Calculated properties

According to HSE06, a complex of C substituting for O and the O vacancy (CO–VO) in m-hafnium(IV) oxide has a binding energy (positive if they attract) (Fermi level at mid-gap) of 1.58 eV, a binding energy (positive if they attract) (Fermi level at the conduction band's bottom) of -0.13 eV and a binding energy (positive if they attract) (between neutral defects) of 3.82 eV.